Simulation summary

* CH3NCCH2 adsorbed on Ru(10-11): rev-vdW-DF2 shortest interfacial C–Ru bond, adsorbate C to surface Ru 2.07 Å, shortest interfacial N–Ru bond, adsorbate N to surface Ru 2.08 Å, largest C-H bond length inside the adsorbate 1.10 Å, intramolecular C–C bond length of the adsorbed species 1.43 Å, largest C-N bond length inside the adsorbate 1.47 Å